First-principles data

1. Cd4HfSc3 in P4/mmm: r2SCAN mean density of states in a window of roughly ±0.2 eV centred on E_F 0.882 states/eV per atom, Voigt–Reuss–Hill shear modulus 35.20 GPa, VRH Young's modulus 92.23 GPa, C11 98.49 GPa, C12 72.16 GPa, C13 72.11 GPa